Computed values

We ran PBEsol on Pb5 S1 Se2 Te2(001) in Immm (film thickness 11.0 Å) and found that its conduction band minimum below the vacuum level is 4.12 eV.
We ran LDA on K1 Sb1 Zn1(11-20) in P-6m2 (film thickness 11.2 Å) and found that its conduction band minimum below the vacuum level is 3.27 eV.